First-principles data

| compound | symmetry | theory | result |
|---|---|---|---|
| La2Pd4In5 | Fmmm | r²SCAN | interband imaginary permittivity ε″ at 0.5 eV 61; interband imaginary permittivity ε″ at 0.75 eV 57; interband imaginary permittivity ε″ at 1 eV 39; interband imaginary permittivity ε″ at 1.25 eV 24; interband imaginary permittivity ε″ at 1.5 eV 18; interband imaginary permittivity ε″ at 2 eV 14 |
| Cs2NpS2Cl2 | I4/mmm, No. 139 | HSE06 | calculated minimum direct energy gap 1.75 eV |